{"formula": "monoclinic Cu(BF4)F", "sg": "C2/m, No. 12", "xc": "derived from displacements and Berry phases for the dielectric response (r2SCAN+U+rVV10)", "lowest polar vibration [cm⁻¹]": 117}